Computed values

- Ti(N(CH3)2)2Cl adsorbed on Si/Ti-terminated Ti5Si3(0001): rev-vdW-DF2 (remark: the program warned about an electronic state) minimum bond length from adsorbed-species titanium to surface silicon 2.68 Å, minimum Ti(ads)-Ti(surf) bond distance 2.69 Å, minimum bond length from adsorbed-species nitrogen to surface titanium 2.16 Å, minimum bond length from adsorbed-species chlorine to surface titanium 2.48 Å, longest Ti-N bond length in the adsorbate 2.13 Å, internal C-N bond length of the adsorbate 1.48 Å